First-principles data

Calculations on trigonal TaNb₂HfN₄ in P3m1 with DFT-r2SCAN yield a formation energy from the elements of -1.41 eV/atom.
With PET-MAD-S 1.6 (machine-learned potential), we obtain for KN3 in R-3m a second-order elastic constant C44 of 4.23 GPa, a Voigt-Reuss-Hill Poisson ratio ν_VRH of 0.341, a longitudinal wave velocity of the polycrystalline aggregate of 4.036 km/s, an aggregate shear-wave velocity VS of 1.985 km/s and a ΘD (elastic) of 242.1 K.
As measured, InP (F-43m) has a bulk modulus of 72.3 GPa (zincblende, 300 K, derived from measured elastic stiffnesses). With AFQMC, we obtain for zinc-blende InP in F-43m a bulk modulus B0 of 77 GPa.
With DFT-PBEsol, we obtain for monoclinic SiSSe in Cc (remark: without LO-TO splitting) a highest-frequency Γ mode without LO–TO splitting of 511 cm⁻¹.
With DFT-r2SCAN, we obtain for cubic lithium thioantimonate in P-43m (+0.5% isotropic strain within the (001) plane) a ρ_calc of 2.585 g/cm^3, an average distance from each atom to its closest neighbor of 2.386 Å, a d_min(Sb–first shell) of 2.355 Å, a first-shell Sb bond distance (max.) of 2.355 Å and an out-of-plane strain normal to (001) of -0.573 %.
With r2SCAN+rVV10, we obtain for rhombohedral Mg₂AsPSe₆ in R3 a direction-averaged hole mass mh (harmonic mean) of 0.908 m_0 and a mixing enthalpy with respect to R-3 MgPSe₃ and R-3 MgAsSe₃ of 3.710 meV atom⁻¹.
Calculations on monoclinic Pt₂Ni₂Ti in C2/m with optB88-vdW yield an electronic density of states near the Fermi level (within about 0.4 eV) of 1.214 states/eV per atom.
Calculations on In8P7As in P3m1 with DFT-PBEsol yield a mean atomic volume of 25.7 Å³/atom.
With DFT-PBEsol, we obtain for trigonal WAl₂O₆ in P-31m (at p = 5 GPa) a mean atomic volume of 9.2 Å³/atom.
Calculations on orthorhombic Ga₅As₃Se₃ in Pmm2 with DFT-r2SCAN yield a mean atomic volume of 24.0 Å³/atom.
Calculations on orthorhombic cuprous chromite in Cmcm (at p = 4.5 GPa) with DFT-HSE06 yield a magnetic moment per atom of 0.00 Bohr magnetons per atom.
With DFT-r2SCAN, we obtain for monoclinic SnAuAg₃ in Cm an average distance between Ag and its 12 nearest neighbours of 2.971 Å and an average distance between Au and its 12 nearest neighbours of 2.972 Å.